| compound | case | method | Sc 3d character of the excess-electron orbital in the relaxed anion [%] | Sc 4s character of the excess-electron orbital in the relaxed anion [%] | Cl 3p character of the excess-electron orbital in the relaxed anion [%] | excess-electron orbital weight outside the occupied free-atom shells (relaxed anion) [%] | √⟨r²⟩ of the excess-electron orbital at the anion's equilibrium structure [Å] |
|---|---|---|---|---|---|---|---|
| gaseous ScCl3(NMe3) | name: trichloro(trimethylamine)scandium | ωB97M-V//ωB97X-D3(BJ) | 61 | 10 | 4 | 24 | 1.5 |